| crystal | symmetry | functional | remark | top zone-centre optical mode [1/cm] |
|---|---|---|---|---|
| Na2PtP2 | Cmcm | PET-OMAD-S (machine-learned potential) | without LO-TO splitting | 457 |